DFT results

We ran DFT (r2SCAN) on a Zn atom (bonded to 4 O; to 5 O without the defect; 2.37 Å from the defect) at an O vacancy (charge 0; the missing O was bonded to 2 In and 1 Zn; nearest metals In at 1.7 Å, In at 2.2 Å, Zn at 2.4 Å, In at 3.0 Å and In at 3.1 Å) in amorphous multicomponent oxide with In, Ga and Zn cations in a mole ratio of 2:1:3 (remark: such values missed their lab check; a learned potential made the glass; the sign means little, as η is near 1) and found that its electric quadrupole interaction constant C_Q(⁶⁷Zn) is 37.7 MHz and its quadrupolar asymmetry is 0.91.
When a Zn atom (bonded to 4 O; 2.72 Å from the defect) at an O vacancy holding one H (charge +1; as H on metal; the missing O was bonded to 3 Zn; nearest metals Zn at 1.7 Å, Zn at 1.8 Å, Zn at 2.7 Å, Zn at 2.9 Å and Zn at 3.2 Å) in amorphous In-Zn mixed oxide with a molar In-to-Zn ratio of 1:2 is calculated with HSE06 on r2SCAN geometries (remark: such values missed their lab check; a learned potential made the glass), the electric quadrupole interaction constant C_Q(⁶⁷Zn) is 30.6 MHz.
We ran DFT (r2SCAN) on a Zn atom (bonded to 4 O at 1.93 to 2.09 Å) (the lower in coupling of 2 such) in amorphous Ga-Zn mixed oxide with a molar Ga-to-Zn ratio of 1:2 (quenched, defect-free, sample ID 7) (remark: such values missed their lab check; a learned potential made the glass) and found that its electric quadrupole interaction constant C_Q(⁶⁷Zn) is -16.8 MHz and its quadrupolar asymmetry is 0.48.
When a Zn atom (bonded to 4 O; 2.57 Å from the defect) at an O vacancy (charge +2; the missing O was bonded to 1 Ga and 3 Zn; nearest metals Ga at 2.0 Å, Zn at 2.1 Å, Zn at 2.6 Å, Zn at 2.7 Å and Ga at 3.2 Å) in amorphous Ga-Zn mixed oxide with a molar Ga-to-Zn ratio of 1:5 is calculated with HSE06 on r2SCAN geometries (remark: such values missed their lab check; a learned potential made the glass), the electric quadrupole interaction constant C_Q(⁶⁷Zn) is 28.1 MHz.
We ran DFT (r2SCAN) on a Zn atom (bonded to 3 O; to 4 O without the defect; 3.75 Å from the defect) at interstitial H (charge -1; as H on metal; nearest metals In at 1.8 Å, In at 2.2 Å, Zn at 2.4 Å, Ga at 3.1 Å and Ga at 3.3 Å) in amorphous-phase InGaZnO4 (remark: such values missed their lab check; a learned potential made the glass; usually not the lowest form at this charge; includes a lasting rearrangement of the glass) and found that its electric quadrupole interaction constant C_Q(⁶⁷Zn) is 56.0 MHz and its quadrupolar asymmetry is 0.40.
We ran DFT (r2SCAN) on a Zn atom (bonded to 4 O at 1.91 to 2.03 Å) in amorphous In-Zn mixed oxide with a molar In-to-Zn ratio of 2:1 (quenched, defect-free, sample ID 8) (remark: such values missed their lab check; a learned potential made the glass) and found that its electric quadrupole interaction constant C_Q(⁶⁷Zn) is 21.4 MHz and its quadrupolar asymmetry is 0.51.
When a Zn atom (bonded to 4 O; 2.11 Å from the defect) at an O vacancy (charge +2; the missing O was bonded to 2 Ga and 1 Zn; nearest metals Ga at 2.0 Å, Ga at 2.1 Å, Zn at 2.1 Å, Ga at 2.2 Å and Ga at 3.2 Å) in amorphous Ga-Zn mixed oxide with a molar Ga-to-Zn ratio of 1:1 is calculated with HSE06 on r2SCAN geometries (remark: such values missed their lab check; a learned potential made the glass; includes a lasting rearrangement of the glass), the electric quadrupole interaction constant C_Q(⁶⁷Zn) is -28.8 MHz.
When a Zn atom (bonded to 4 O; 3.77 Å from the defect) at an O vacancy (charge 0; the missing O was bonded to 1 Ga and 3 Zn; nearest metals Zn at 1.5 Å, Ga at 1.6 Å, Zn at 2.0 Å, Zn at 2.7 Å and Zn at 3.5 Å) in amorphous multicomponent oxide with In, Ga and Zn cations in a mole ratio of 1:3:6 is calculated with HSE06 on r2SCAN geometries (remark: such values missed their lab check; a learned potential made the glass), the electric quadrupole interaction constant C_Q(⁶⁷Zn) is 25.1 MHz.
We ran DFT (r2SCAN) on a Zn atom (bonded to 4 O; 3.21 Å from the defect) at interstitial H (charge -1; as a hydroxyl; nearest metals Zn at 2.3 Å, Zn at 2.5 Å, Zn at 2.5 Å, Zn at 2.6 Å and Zn at 2.9 Å) in amorphous multicomponent oxide with In, Ga and Zn cations in a mole ratio of 1:1:4 (remark: such values missed their lab check; a learned potential made the glass; metals trap two of the electrons, and in HSE06 such forms are almost never as stable as charge +1; includes a lasting rearrangement of the glass) and found that its electric quadrupole interaction constant C_Q(⁶⁷Zn) is 11.1 MHz and its quadrupolar asymmetry is 0.80.
When a Zn atom (bonded to 4 O; 3.95 Å from the defect) at interstitial H (charge +1; as a hydroxyl; nearest metals Zn at 2.3 Å, Zn at 2.4 Å, In at 2.6 Å, In at 2.8 Å and In at 2.9 Å) in amorphous In-Zn mixed oxide with a molar In-to-Zn ratio of 1:3 is calculated with DFT (r2SCAN) (remark: such values missed their lab check; a learned potential made the glass), the electric quadrupole interaction constant C_Q(⁶⁷Zn) is 15.7 MHz and the quadrupolar asymmetry is 0.57.
We ran LAK on r2SCAN geometries on a Zn atom (bonded to 4 O; 3.36 Å from the defect) at an O vacancy (charge +2; the missing O was bonded to 2 In and 2 Zn; nearest metals Zn at 2.0 Å, In at 2.4 Å, Zn at 2.6 Å, In at 2.9 Å and Zn at 3.3 Å) in amorphous In-Zn mixed oxide with a molar In-to-Zn ratio of 1:5 (remark: such values missed their lab check; a learned potential made the glass) and found that its electric quadrupole interaction constant C_Q(⁶⁷Zn) is 13.8 MHz.
When a Zn atom (bonded to 4 O; 3.89 Å from the defect) at an O vacancy (charge +2; the missing O was bonded to 4 Zn; nearest metals Zn at 2.5 Å, Zn at 2.6 Å, Zn at 2.6 Å, Zn at 2.9 Å and Zn at 3.0 Å) in amorphous multicomponent oxide with In, Ga and Zn cations in a mole ratio of 5:1:6 is calculated with LAK on r2SCAN geometries (remark: such values missed their lab check; a learned potential made the glass), the electric quadrupole interaction constant C_Q(⁶⁷Zn) is 25.1 MHz.
We ran HSE06 on r2SCAN geometries on a Zn atom (bonded to 4 O; 3.58 Å from the defect) at interstitial H (charge -1; as H on metal; nearest metals Ga at 1.7 Å, Ga at 1.8 Å, Zn at 2.7 Å, Zn at 3.0 Å and Ga at 3.1 Å) in amorphous Ga-Zn mixed oxide with a molar Ga-to-Zn ratio of 2:1 (remark: such values missed their lab check; a learned potential made the glass; usually not the lowest form at this charge) and found that its electric quadrupole interaction constant C_Q(⁶⁷Zn) is 13.5 MHz.
When a Zn atom (bonded to 5 O; 3.79 Å from the defect) at an O vacancy holding one H (charge -1; as H on metal; the missing O was bonded to 2 In, 1 Ga and 1 Zn; nearest metals Ga at 2.1 Å, In at 2.2 Å, Zn at 2.2 Å, In at 2.4 Å and Zn at 3.2 Å) in amorphous multicomponent oxide with In, Ga and Zn cations in a mole ratio of 1:3:2 is calculated with DFT (r2SCAN) (remark: such values missed their lab check; a learned potential made the glass; it may ionize in a larger cell; metals trap two of the electrons, and in HSE06 such forms are almost never as stable as charge +1), the electric quadrupole interaction constant C_Q(⁶⁷Zn) is 26.3 MHz and the quadrupolar asymmetry is 0.35.
We ran HSE06 on r2SCAN geometries on a Zn atom (bonded to 4 O at 1.91 to 2.03 Å) in amorphous Ga-Zn mixed oxide with a molar Ga-to-Zn ratio of 5:1 (quenched, defect-free, sample ID 3) (remark: such values missed their lab check; a learned potential made the glass) and found that its electric quadrupole interaction constant C_Q(⁶⁷Zn) is -17.3 MHz.